DFT results

1. Ca3PdGa3Si2 in P-62m: DFT-r2SCAN (remark: metallic, and in good metals electrons carry most of the heat) bulk over shear modulus 1.44, longitudinal sound speed 5.44 km/s, transverse sound speed 3.27 km/s, mean sound speed 3.61 km/s, Debye temperature 398 K, minimum lattice thermal conductivity 0.91 W/(m K)
2. ZrSnSb in No. 129: DFT-r2SCAN (remark: metallic, and in good metals electrons carry most of the heat) bulk over shear modulus 1.63, longitudinal sound speed 4.71 km/s, transverse sound speed 2.73 km/s, mean sound speed 3.03 km/s, Debye temperature 313 K, minimum lattice thermal conductivity 0.68 W/(m K)